First-principles data

Calculations on a neutral Au vacancy in BaPd2Au4 in I4/mmm (28-atom cell, from the pure elements) with PET-OMAD-S (machine-learned potential) yield a formation energy E_f of 0.68 eV.

With rev-vdW-DF2+U, we obtain for orthorhombic CuGeO3 in Pmma, no. 51 (remark: not the ground state) a largest on-site spin moment of 0.694 μB.

Calculations on a neutral vacancy on the tin sublattice (V_Sn) in orthorhombic La-Ga-Sn compound La4Ga3Sn in Pmm2, no. 25 (32-atom host supercell) with HSE12s yield a DOS near EF (about ±0.4 eV) of 0.869 states/eV per atom.

Calculations on a (0001) slab of rhombohedral Co2Se3 (cobalt selenide) in R-3c, no. 167 (7.7 Å slab) with DFT-LDA yield a γ_surf of 0.44 J m⁻².

Calculations on cubic Li9NS3 in Pm-3m, no. 221 with DD-r2SCANH yield a computed widest gap in the density of states around EF of 4.438 eV and a computed HOMO-LUMO gap of 4.438 eV.

Calculations on an ultrathin sheet of monoclinic BiSbTe3 in P2_1/m, no. 11 (1 monolayer) with DFT-LDA yield a VBM depth below vacuum of 5.39 eV.

With optPBE-vdW, we obtain for a thin film exposing the (11-20) face of Nb-Ru-Co compound NbRuCo (≈8-Å-thick layer) a WF of 4.82 eV.

With TM, we obtain for neutral antisite germanium on the selenium sublattice (Ge_Se) (site 2 of 4) in rhombohedral Sc2GeSe4 in R3m, no. 160 (28-atom supercell, referenced to the pure elements) (remark: doubtful: it includes the strain energy of another functional's geometry) a formation energy E_f of 4.06 eV.

Calculations on hafnium incorporated on the tantalum sublattice (Hf_Ta) (site 2 of 2) in triclinic BiTaO4 (sublattice concentration 1/4) with SOGGA11 (remark: doubtful: the moment doesn't fit the electron count, so bands are partly filled on this k-mesh) yield a total spin magnetic moment of the cell of 0.864 μB and a largest on-site spin moment of 0.161 μB.

Calculations on orthorhombic Mg-Y-Cu compound Mg2Y2Cu (100) in Ibam, no. 72 (12.7 Å slab) with r2SCAN+D3(BJ)+SOC yield a DOS near EF (about ±0.2 eV) of 0.879 states/eV per atom.

Calculations on tantalum incorporated on the titanium sublattice (Ta_Ti) in cubic Ti4Co7Ge6 (titanium cobalt germanide) in Im-3m, no. 229 (sublattice concentration 1/8) with optPBE-vdW yield a DOS near EF (about ±0.4 eV) of 0.819 states/eV per atom.

With DFT (PBEsol), we obtain for Cd substituting for Pd (site 2 of 3) in Ba2Pd4SbBi3 in C222 (1 in 12) a DOS near EF (about ±0.4 eV) of 0.475 states/eV per atom.

With r2SCAN+rVV10, we obtain for orthorhombic Mo-Ag compound Mo3Ag (010) in Cmmm, no. 65 (6.5 Å slab) a γ_surf of 2.60 J m⁻².

With HSE06 hybrid DFT, we obtain for indium incorporated on the germanium sublattice (In_Ge) in orthorhombic Cd2GeAs4 in Pnma, no. 62 (sublattice concentration 1/4) a computed widest gap in the density of states around EF of 0.614 eV and a computed HOMO-LUMO gap of 0.000 eV.

Calculations on a (100) slab of orthorhombic CuInS2 (copper indium sulfide) in Pnma, no. 62 (12.8 Å slab) with PET-OMAD-S (machine-learned potential) yield a γ_surf of 0.37 J m⁻².

With PET-MAD-S 1.6 (machine-learned potential), we obtain for monoclinic Y4GeBiTe2 in P2/m, no. 10 a GH of 33.91 GPa, a Hill-averaged Young's modulus of 83.87 GPa, a frequency of the highest optical mode at Γ in the computed cell of 183.2 cm-1, a Poisson's ratio from the Hill-averaged bulk and shear moduli of 0.236, a polycrystalline P-wave velocity of 3.942 km/s and an aggregate shear-wave velocity VS of 2.316 km/s.

With DFT (PBEsol), we obtain for rhombohedral InGa4PSb4 (11-20) in R3m, no. 160 (8.6 Å slab) a VBM depth below vacuum of 4.67 eV.

With r2SCAN+D3(BJ), we obtain for K2NiF4-type Ca2SiO4 (100) (7.1 Å slab) an electron affinity of 1.08 eV.

With MS0, we obtain for CoPtNi2 in I4/mmm a DOS near EF (about ±0.4 eV) of 0.733 states/eV per atom, a spin polarization P close to the Fermi level of -55.67 % and a largest on-site spin moment of 2.030 μB.

Calculations on a neutral vacancy on the zinc sublattice (V_Zn) (site 3 of 3) in rhombohedral ZnO (zinc oxide) in R3m, no. 160 (O-rich case, periodic cell with 24 atoms) with BEEF-vdW (remark: doubtful: it includes the strain energy of another functional's geometry) yield a formation energy E_f of 2.32 eV.

Calculations on cubic Mg-Ti-Ir-Ga compound MgTiIrGa (110) in F-43m, no. 216 (19.7 Å slab) with DFT-LDA yield a WF of 4.15 eV.

Calculations on tetragonal Zn2SnSiAs4 (100) in I-42m, no. 121 (5.7 Å slab) with HSE06 hybrid DFT yield a computed energy gap of 0.86 eV.

Calculations on a (101) slab of tetragonal TaRu5Si4 (tantalum ruthenium silicide) in P4/mmm, no. 123 (8.6 Å slab) with r2SCAN meta-GGA (remark: doubtful) yield a DOS near EF (about ±0.2 eV) of 0.438 states/eV per atom.

With HSEsol, we obtain for rhombohedral Ba-Ir compound BaIr in R-3m, no. 166 a DOS near EF (about ±0.2 eV) of 0.557 states/eV per atom, a spin polarization P close to the Fermi level of -25.32 % and a largest on-site spin moment of 0.552 μB.

With N12, we obtain for trigonal Cd6Se5Te (10-10) in P31m, no. 157 (13.1 Å slab) (remark: doubtful: it includes the strain energy of another functional's geometry) a γ_surf of 0.20 J m⁻².

With HSE06 hybrid DFT, we obtain for gamma-TeO2 (100) (10.7 Å slab) a ⟨dNN⟩ of 1.860 angstrom, a slab thickness d between the centres of the outermost atoms of 12.05 angstrom and a closest atom–atom distance of 1.781 angstrom.

Calculations on tetragonal Y-Ta-Al compound YTaAl (100) in P4/nmm, no. 129 (8.1 Å slab) with DFT (PBEsol) yield a computed energy gap of 0.00 eV.

Calculations on chromium incorporated on the titanium sublattice (Cr_Ti) in NiAs-type TiSe (sublattice concentration 1/18) with optB86b-vdW (remark: doubtful: it includes the strain energy of another functional's geometry) yield an energy of substitution of 3.02 eV.

With HSE06 hybrid DFT, we obtain for trigonal Ru-Rh compound RuRh2 (11-20) in P-3m1, no. 164 (5.3 Å slab) (remark: doubtful) a DOS near EF (about ±0.2 eV) of 0.975 states/eV per atom.

Calculations on monoclinic FrAlPo2 (001) in C2/c, no. 15 (12.3 Å slab) with HSE12 yield a computed energy gap of 2.55 eV.

With HISS, we obtain for tetragonal SnGeO4 (100) in I4_1md, no. 109 (9.8 Å slab) a computed energy gap of 3.46 eV.

With PET-OMat-S (machine-learned potential), we obtain for monoclinic Fe-Pd-Cu-Ag compound Fe2Pd6CuAg in Cm, no. 8 a formation enthalpy of -0.06 eV per atom.